α-quartz SiO2 (P3221, trigonal), Ge_Si–Mg_Si pair, charge -1, spin 1/2, about C1 symmetry, nucleus: Si with 4 O at 1.61 to 1.63 Å, 3.76 Å from the atom with the most spin
functional: PBEsol on HSE06 geometries
remark: HSE06, which gave the structure, may spread the hole too far; the isotropic part lacks core polarization
Fermi-contact hyperfine coupling a for silicon-29: 17.0 MHz
anisotropic HF interaction constant b for ²⁹Si (defined by A∥ = a + 2b): -1.26 MHz

monoclinic HfO2 (P21/c, monoclinic), Ca_Hf–Si_Hf pair, charge -1, spin 1/2, about C1 symmetry, nucleus: Si with 5 O at 1.67 to 1.84 Å, part of the defect, 1.73 Å from the atom with the most spin
functional: HSE
remark: this charge is never the stable one; the isotropic part lacks core polarization
Fermi-contact hyperfine coupling a for silicon-29: 20.1 MHz
anisotropic HF interaction constant b for ²⁹Si (defined by A∥ = a + 2b): -0.45 MHz

4H-SiC (P63mc, hexagonal), Be_Si–Be_Si pair, 4H polytype, charge -1, spin 1/2, on the hexagonal site of Si and the hexagonal site of Si, about C1 symmetry, nucleus: Si with 4 C at 1.86 to 1.90 Å, 1.86 Å from the atom with the most spin
functional: PBEsol on HSE06 geometries
remark: the isotropic part lacks core polarization
Fermi-contact hyperfine coupling a for silicon-29: 13.6 MHz
anisotropic HF interaction constant b for ²⁹Si (defined by A∥ = a + 2b): 0.34 MHz

diamond cubic Si (Fd-3m), Au on Si's site next to Te on Si's site, charge 0, spin 1/2, about Cs symmetry, nucleus: Si with 4 Si at 2.36 to 2.37 Å, 5.9 Å from the atom with the most spin, mean of 2 alike
functional: DD-PBE0 on HSE06 geometries
remark: the isotropic part lacks core polarization
Fermi-contact hyperfine coupling a for silicon-29: -28.6 MHz
anisotropic HF interaction constant b for ²⁹Si (defined by A∥ = a + 2b): -4.32 MHz

zircon-type HfSiO4, F_O–Y_Hf pair, charge -1, spin 1/2, about Cs symmetry, nucleus: Si with 4 O at 1.64 to 1.68 Å, 2.89 Å from the atom with the most spin
functional: DD-PBE0 on HSE06 geometries
remark: this charge is never the stable one; the isotropic part lacks core polarization
Fermi-contact hyperfine coupling a for silicon-29: -24.4 MHz
anisotropic HF interaction constant b for ²⁹Si (defined by A∥ = a + 2b): -8.10 MHz

beta-Si3N4, Os_Si, charge +2, spin 1, about Cs symmetry, nucleus: Si with 4 N at 1.70 to 1.78 Å, 2.96 Å from the atom with the most spin
functional: DD-PBE0 on HSE06 geometries
remark: the ground state is unsure; the isotropic part lacks core polarization
Fermi-contact hyperfine coupling a for silicon-29: -13.9 MHz
anisotropic HF interaction constant b for ²⁹Si (defined by A∥ = a + 2b): -1.40 MHz

sinoite (Si2N2O), Ni_Si, charge -1, spin 3/2, about C1 symmetry, nucleus: Si with 1 O at 1.63 Å and 3 N at 1.69 to 1.73 Å, 3.05 Å from the atom with the most spin
functional: PBEsol on HSE06 geometries
remark: the isotropic part lacks core polarization
Fermi-contact hyperfine coupling a for silicon-29: -1.36 MHz
anisotropic HF interaction constant b for ²⁹Si (defined by A∥ = a + 2b): -0.42 MHz

zinc-blende SiGe (F-43m), interstitial Co, an ordered alloy, charge 0, spin 3/2, about Td symmetry, nucleus: Si with 4 Ge at 2.41 to 2.44 Å and 1 Co at 2.44 Å, 2.44 Å from the atom with the most spin, mean of 4 alike
functional: PBEsol on HSE06 geometries
remark: not a gapped ground state in this method; the isotropic part lacks core polarization
Fermi-contact hyperfine coupling a for silicon-29: -7.73 MHz
anisotropic HF interaction constant b for ²⁹Si (defined by A∥ = a + 2b): 0.95 MHz

zircon-type ZrSiO4, V_O–V_O pair, charge +1, spin 1/2, about C2v symmetry, nucleus: Si with 2 O at 1.65 Å, with the most spin
functional: r²SCAN on HSE06 geometries
remark: the isotropic part lacks core polarization
Fermi-contact hyperfine coupling a for silicon-29: 34.1 MHz
anisotropic HF interaction constant b for ²⁹Si (defined by A∥ = a + 2b): -33.7 MHz